Simulation summary

According to DFT (PBEsol), Li2ClI (space group R-3m) has a calculated electronic band gap of 3.24 eV.